Calculated properties

Task: estimate the r2SCAN result for Al$_{5}$Mn$_{8}$V$_{11}$ (space group C2/m, No. 12).
Answer: volume per atom 13.7 Å³/atom

Task: estimate the r2SCAN+U result for TiGeMoO$_{6}$ (space group P$\bar{4}$2$_{1}$m, No. 113).
Answer: volume per atom 10.4 Å³/atom

Q: What does r2SCAN+rVV10 give for RuSF2 (space group P21/m)?
A: The volume per atom is 14.2 Å³/atom.

Task: estimate the r2SCAN result for Ga$_{2}$YLaO$_{6}$ (space group P4/mmm, No. 123).
Answer: volume per atom 11.3 Å³/atom

Q: What does r2SCAN+U give for Cu2CoScO5 (space group Pc)?
A: The volume per atom is 10.8 Å³/atom.

Task: estimate the r2SCAN+U+rVV10 result for Fe2O(SO4)2·8H2O (space group P-1).
Answer: volume per atom 9.8 Å³/atom

Task: estimate the r2SCAN+U result for TcVTi$_{4}$BaNaO$_{14}$ (space group R3, No. 146).
Answer: volume per atom 11.3 Å³/atom

Task: estimate the r2SCAN result for Nb$_{6}$HfCr$_{5}$Se$_{18}$ (space group P$\bar{3}$1m, No. 162).
Answer: volume per atom 20.6 Å³/atom